Computed values

Q: What does HISS give for a Ti-on-Hf substitution (TiHf) in ordered Hf0.5Zr0.5O2 (Pc) (total spin moment of 0 μB in the 0 charge state and 1 μB in the -1 charge state) (remark: such values missed their lab check)?
A: The vertical PL energy, conduction band electron captured by the defect at q = 0 is 1.35 eV and the vertical photoionization energy for electron emission from charge state -1 is 3.80 eV.